Simulation summary

rev-vdW-DF2 predicts that the band of the O-C stretch of CH3 bonded to O (mixed with the skeletal bend at Si bonded to C and three O; Si-O stretch of O bonded to C and Si; the higher in wavenumber of 2 such; one mode per cell) at the reacting site after the step O-H* + SiPh(OMe)3 → O-SiPh(OMe)2* + MeOH on amorphous SiO2 surface model (OH coverage = 4.1 nm⁻²) (cell area 1.5 nm²) (remark: one small patch, and a learned potential made the glass; the product may have lower forms) has a mean length of the stretching bonds of 1.433 Å.
PBEsol predicts that the band of the symmetric Si-C stretch of CH3 bonded to Si (one mode per cell) at the reacting site after the step SiMe3(NMe2) → SiMe3* + NMe2* on unpassivated Si(100) reconstructed into asymmetric dimers with p(2×2) periodicity (cell area 1.2 nm²) (remark: the product may have lower forms) has a mean length of the stretching bonds of 1.879 Å.